DFT results

HSE06 hybrid DFT run on Ca2ZnMnO5 (Cmc2_1, No. 36) finished: calculated band-gap energy = 2.33 eV
r2SCAN meta-GGA run on La2Rh2Au (P4/mbm, No. 127) finished: resistivity–mean free path product along the worst axis = 18.8 ×10⁻¹⁶ Ω m²